amorphous In-Ga-Zn oxide (In:Ga:Zn = 1:1:4), O atom (bonded to 1 Ga and 2 Zn; 3.30 Å from the defect) at interstitial H (charge -1; as a hydroxyl; nearest metals Zn at 2.2 Å, Zn at 2.4 Å, Zn at 2.4 Å, Ga at 2.6 Å and In at 2.9 Å) by LAK on r²SCAN geometries (remark: such values missed their lab check; a learned potential made the glass; it may ionize in a larger cell; metals trap two of the electrons, and in HSE06 such forms are almost never as stable as charge +1; the sign means little, as η is near 1) => quadrupole coupling C_Q of ¹⁷O 3.59 MHz
the gas-phase dissociation TiCl2(NH2)2 → TiCl(NH2)2 + Cl by r²SCAN-D4//ωB97X-D3(BJ) (remark: not checked against measurements) => bond dissociation energy at 0 K 4.49 eV
2-atom ruthenium cluster on the (110) surface of molybdenum, minimum-energy configuration found, non-reacted with the surface by RPBE (remark: the same calculation in r2SCAN+rVV10 missed its lab check) => binding energy per atom against isolated adatoms (positive if bound) -0.04 eV, energy to detach one atom as an isolated adatom -0.07 eV, energy per atom relative to the bulk metal 0.24 eV, binding energy per atom against free atoms (positive if bound) 5.73 eV
B32 LiGa, cell and coordinates from the r²SCAN meta-GGA by r²SCAN + spin-orbit coupling + Boltzmann transport with a constant relaxation time (remark: the same calculation in r2SCAN missed its lab check on Hall coefficients for a constant mean free path; may not be converged) => ordinary weak-field Hall coefficient at 295 K (negative if electron-like) 101 ×10⁻¹⁰ m³/C